- ZrPdAuIn (F-43m), +1% biaxial strain in the (111) plane: DFT-PBEsol density of states N(E) averaged over approximately EF ± 0.2 eV 0.443 states/eV per atom, Fermi-surface average of vF 5.721 10⁵ m/s, strain energy per atom 2.650 meV per atom, mean biaxial stress (tension positive) 2.524 GPa
- Al5Ni4Ru (P3m1), P = 2 GPa: DFT-HSE06 density of states N(E) averaged over approximately EF ± 0.2 eV 0.396 states/eV per atom
- ordered LaAl0.75Ga0.25 (C2/m): rVV10 density of states N(E) averaged over approximately EF ± 0.2 eV 0.537 states/eV per atom
- ordered CGe0.5Si0.5 (R3m), P = 4 GPa: r2SCAN+rVV10 density of states N(E) averaged over approximately EF ± 0.2 eV 0.221 states/eV per atom
- Ta5Te2 (I4/mmm): r2SCAN+D3(BJ) density of states N(E) averaged over approximately EF ± 0.2 eV 0.617 states/eV per atom
- Ag3Ni (P4/nmm): MS2 density of states N(E) averaged over approximately EF ± 0.2 eV 0.432 states/eV per atom, spin polarization ratio near the Fermi energy -26.23 %, maximum local spin moment 0.595 Bohr magnetons
- RbRuS2 (C2/c), at 3 GPa: DFT-r2SCAN (remark: doubtful: the average over energy may be far from the value at the Fermi level itself, and can even change the other way) density of states N(E) averaged over approximately EF ± 0.2 eV 0.600 states/eV per atom
- Sn7Au2Ca (I4/mmm): DFT (LDA) density of states N(E) averaged over approximately EF ± 0.2 eV 0.477 states/eV per atom
- TaMoNiAl (F-43m), +1.5% uniaxial strain along [001], other dimensions held: TPSS density of states N(E) averaged over approximately EF ± 0.2 eV 0.479 states/eV per atom, Fermi-surface average of vF 2.203 10⁵ m/s, strain energy per atom 2.705 meV per atom, uniaxial stress (tension positive) 4.145 GPa
- SnSi4C3Ge2 (Imm2), -0.5% isotropic strain within the (100) plane: GFN1-xTB (tight binding) density of states N(E) averaged over approximately EF ± 0.2 eV 0.154 states/eV per atom, strain energy per atom 0.339 meV per atom, mean biaxial stress (tension positive) -0.731 GPa
- MgAu4Ca5 (P4/mmm), uniaxially strained by +2.4% along [001]: PBEsol+SOC density of states N(E) averaged over approximately EF ± 0.2 eV 0.569 states/eV per atom
- SnSi4C (Imm2), (001) in-plane biaxial strain of -3.6%, no out-of-plane cell relaxation: rSCAN density of states N(E) averaged over approximately EF ± 0.2 eV 0.190 states/eV per atom